DFT results

crystal	symmetry	system	theory	result	experiment
orthorhombic Al2Ti	No. 63	neutral V_Al defect (next to 6 Al and 6 Ti), 36-site supercell	DFT-PBEsol	average outward displacement of the defect's nearest neighbors -0.005 Å; largest displacement magnitude among host-lattice atoms 0.029 Å	-
h-MgO(11-20) slab	No. 194	8.8 Å thick	DFT (LDA)	IP 5.47 eV	MgO (Fm-3m): ionisation energy 9.1 eV (UPS)